Computed values

r2SCAN+rVV10 run on freestanding (001)-oriented Hf0.5Zr0.5O2 thin film 6 cation layers thick, cut from the ferroelectric orthorhombic Pca2_1 phase, polar axis c, Hf and Zr in alternate planes, 1×2 cell, with 2 × (OH⁻ added on the positive face and H⁺ added on the negative face), doped with 2 Gd for Hf and 1 O vacancy per 53 Å² cell, dopants in the outermost cation layer at the polarization's negative face (remark: not checked against measurements) finished: mean doping-induced bond-vector change in cation layer 1 from the positive polar face = 0.00 angstrom, mean doping-induced bond-vector change in cation layer 2 from the positive polar face = 0.01 angstrom, mean doping-induced bond-vector change in cation layer 3 from the positive polar face = 0.02 angstrom, mean doping-induced bond-vector change in cation layer 4 from the positive polar face = 0.07 angstrom, mean doping-induced bond-vector change in cation layer 5 from the positive polar face = 0.32 angstrom, mean doping-induced bond-vector change in cation layer 6 from the positive polar face = 0.52 angstrom